crystal, symmetry, functional, result
ScHgRbTe3, Cmcm, r2SCAN+rVV10, number of electrons in occupied 5s states per Te atom 1.8; mean energy of the filled tellurium 5s states measured from the valence band edge -11.03 eV; number of electrons in occupied 5p states per Te atom 4.8; mean energy of the filled tellurium 5p states measured from the valence band edge -2.28 eV
CaTlO2Br, P2_1/m, r2SCAN, theoretical direct band gap with SOC 2.42 eV
Ca2ZnIn8, P4/mmm, r2SCAN, "optical dielectric constant (real part, 633 nm) -24; imaginary permittivity ε″ at 633 nm 17"
Cu2Sr2Ba, P4/mbm, r2SCAN, reflectivity at 450 nm 51 %; reflectivity at 550 nm 59 %; reflectivity at 633 nm 59 %; reflectivity at 650 nm 59 %
PdMg2F8, C2/m, r2SCAN, enthalpy of formation -2.69 eV/atom
Ti3CoS6, P-31c, r2SCAN, shear modulus 54.5 GPa; modulus of elasticity in tension 130 GPa; Poisson's coefficient ν 0.19; calculated density 3.82 g/cm^3; inverse volume compressibility 69.8 GPa; A_U 0.30
RuPuBa2O6, Fm-3m, r2SCAN, theoretical energy gap including spin-orbit interaction 0.00 eV
Al3Zr2, P4/m, r2SCAN, ρλ along the worst axis 19.1 ×10⁻¹⁶ Ω m²